Simulation summary

Zr<sub>6</sub>TiBi<sub>2</sub> in P-62m by r²SCAN -> Re ε<sub>r</sub> at 633 nm wavelength -1.9, dielectric loss factor ε″ at 633 nm wavelength 23
ZrTi5C3 in C2/m by r²SCAN -> B<sub>0</sub> 185 GPa
Cs2PbCl6 in Fm-3m by r2SCAN+rVV10 -> elastic stiffness C11 23.0 GPa, elastic stiffness C12 11.7 GPa, elastic stiffness C44 11.1 GPa
La<sub>4</sub>Rh<sub>2</sub>In<sub>5</sub> in P2/m by r²SCAN -> formation energy from the elements -0.69 eV atom⁻¹